First-principles data

- SiN:H (Si-rich, amorphous, H content 13 at.%, model Si52N56H16), reaction Si-N + HCl → Si-Cl + H-N of one molecule with one Si-N bond, for one typical Si–N bond of length 1.75 Å, Si bound to 1 H and 3 N, departing N bound to 3 Si, Si–N–Si angles of 108° and 133° to this bond: PBE0-D3(BJ) on r²SCAN+rVV10 geometries (remark: barely checked against measurements; the glass is a bond-switching model; probably about 0.2 eV too low, to judge by coupled cluster on molecules; the highest of 2 saddles) barrier height ΔE‡ relative to the infinitely separated molecule and glass 1.76 eV, E_act with respect to the molecule's most favorable state next to the bond 0.77 eV